Task: estimate the r2SCAN, against HSE06's band edges result for a nickel interstitial defect in BeSiO₃ (Ibam).
Answer: defect's donor level, below the conduction-band bottom 2.39 eV, defect's acceptor level, above the valence-band top 6.61 eV and defect's deepest level, from the nearer band edge 2.39 eV